Calculated properties

a-Na2Si2O5, reaction Si-O + H2O → Si-OH + H-O of one molecule with one Si-O bond, at a representative 1.56 Å Si–O bond, attacked Si coordinated by 4 O, leaving O by 1 Si and 3 Na at 112°, 113° and 144° to the bond; r2SCAN+rVV10 (remark: a learned potential made the glass; other bonds change too; includes a lasting rearrangement of the glass); zero-point correction to the energy of the molecule beside the bond before it reacts (relative to the free gas and the empty glass) 0.10 eV
hydrogenated amorphous SiCN with 39 atomic percent hydrogen (simulated as Si36N22C28H54), reaction Si-N + CH3OH → Si-OCH3 + H-N of one molecule with one Si-N bond, one 1.75 Å Si-N bond singled out for a low TS, attacked Si center bearing 1 H and 3 N, outgoing N attached to 3 Si with its other bonds 113° and 122° from the one that breaks; r2SCAN+rVV10 (remark: the glass is a bond-switching model); zero-point correction to the energy of the molecule beside the bond before it reacts (relative to the free gas and the empty glass) 0.02 eV; zero-point correction to the reaction energy (from the free gas and the empty glass) 0.06 eV
Si32P4O74 model of phosphosilicate glass with one phosphorus atom per eight silicon atoms, reaction Si-O + HCl → Si-Cl + H-O of one molecule with one Si-O bond, one bond chosen as representative, 1.61 Å long, coordination 4 O at the attacked Si and 2 Si at the leaving O, angle at that O 158°; r2SCAN+rVV10 (remark: the glass is a bond-switching model); zero-point correction to the energy of the molecule beside the bond before it reacts (relative to the free gas and the empty glass) 0.06 eV; zero-point correction to the transition-state energy (relative to the free gas and the empty glass) 0.09 eV; zero-point correction to the reaction energy (from the free gas and the empty glass) 0.13 eV
Si27C18O45H54 supercell representing low-k OSG (SiCOH) with 2 terminal methyls per 3 Si, reaction Si-CH3 + NH3 → Si-NH2 + CH4 of one molecule with one Si-CH3 bond, for one 1.83 Å Si–C bond selected for low transition-state energy, attacked Si coordinated by 3 O and 1 C, leaving C by 3 H and 1 Si, at 110°, 110° and 112° to the breaking bond; r2SCAN+rVV10 (remark: the glass is a bond-switching model); zero-point correction to the energy of the molecule beside the bond before it reacts (relative to the free gas and the empty glass) 0.14 eV; zero-point correction to the transition-state energy (relative to the free gas and the empty glass) -0.05 eV; zero-point correction to the reaction energy (from the free gas and the empty glass, with the by-product removed to the gas) -0.01 eV
a-SiO2, reaction Si-O + CH3OH → Si-OCH3 + H-O of one molecule with one Si-O bond, one bond chosen as representative, 1.61 Å long, coordination 4 O at the attacked Si and 2 Si at the leaving O, angle at that O 158°; r2SCAN+rVV10 (remark: a learned potential made the glass); zero-point correction to the energy of the molecule beside the bond before it reacts (relative to the free gas and the empty glass) 0.08 eV; zero-point correction to the reaction energy (from the free gas and the empty glass) 0.07 eV
BPSG dielectric containing three boron and two phosphorus atoms per 14 silicon atoms (represented by Si28B6P4O75), reaction B-O + HF → B-F + H-O of one molecule with one B-O bond, breaking one 1.35 Å bond picked to give a low-energy product, where the target B has 3 bonds to O and the outgoing O has 1 to B and 1 to Si, meeting at 134°; r2SCAN+rVV10 (remark: the glass is a bond-switching model); zero-point correction to the energy of the molecule beside the bond before it reacts (relative to the free gas and the empty glass) 0.07 eV
amorphous SiOCN with 11% H (modelled as Si40O40N18C10H14), reaction Si-N + HCl → Si-Cl + H-N of one molecule with one Si-N bond, at one 1.72 Å bond picked as typical, with the attacked Si bonded to 2 O and 2 N, and the leaving N to 3 Si at angles of 122° and 127° to the bond; r2SCAN+rVV10 (remark: the glass is a bond-switching model); zero-point correction to the energy of the molecule beside the bond before it reacts (relative to the free gas and the empty glass) 0.07 eV
amorphous SiBCN network in which 8% of the atoms are hydrogen (simulation cell Si28B24N54C8H10), reaction B-N + H2 → B-H + H-N of one molecule with one B-N bond, at one 1.44 Å bond picked for a low product, with the attacked B bonded to 2 N and 1 C, and the leaving N to 1 H and 2 B at angles of 104° and 114° to the bond; r2SCAN+rVV10 (remark: the glass is a bond-switching model; this glass's gap and easiest reactions may be those of defects); zero-point correction to the energy of the molecule beside the bond before it reacts (relative to the free gas and the empty glass) 0.12 eV; zero-point correction to the reaction energy (from the free gas and the empty glass) 0.27 eV
Si36O75H6 model of amorphous SiO2 with a 1:6 OH-to-Si ratio, reaction Si-O + HF → Si-F + H-O of one molecule with one Si-O bond, one bond chosen as representative, 1.61 Å long, coordination 4 O at the attacked Si and 2 Si at the leaving O, angle at that O 156°; r2SCAN+rVV10 (remark: the glass is a bond-switching model); zero-point correction to the energy of the molecule beside the bond before it reacts (relative to the free gas and the empty glass) 0.08 eV
amorphous Si2N2O, reaction Si-N + HF → Si-F + H-N of one molecule with one Si-N bond, at one 1.75 Å bond picked as typical, with the attacked Si bonded to 2 O and 2 N, and the leaving N to 3 Si at angles of 131° and 132° to the bond; r2SCAN+rVV10 (remark: a learned potential made the glass); zero-point correction to the energy of the molecule beside the bond before it reacts (relative to the free gas and the empty glass) 0.07 eV; zero-point correction to the reaction energy (from the free gas and the empty glass) 0.14 eV
amorphous Si52N56H16 (a model of Si-rich SiN:H at 13 at.% H concentration), reaction Si-H + HF → Si-F + H2 of one molecule with one Si-H bond, at one Si–H bond of length 1.49 Å chosen for an energetically low product, with nearest neighbours 1 H and 3 N for the attacked atom and 1 Si for the leaving atom; r2SCAN+rVV10 (remark: the glass is a bond-switching model); zero-point correction to the energy of the molecule beside the bond before it reacts (relative to the free gas and the empty glass) 0.07 eV; zero-point correction to the transition-state energy (relative to the free gas and the empty glass) -0.03 eV; zero-point correction to the reaction energy (from the free gas and the empty glass, with the by-product removed to the gas) -0.14 eV